Calculated properties

r²SCAN run on Zn2GaPN4 [I-42m] finished: heat of formation = -0.55 eV/atom
PBE run on orthorhombic AgBaSmTe3 [Cmcm, No. 63], spin-unpolarized finished: heat of formation = -1.28 eV/atom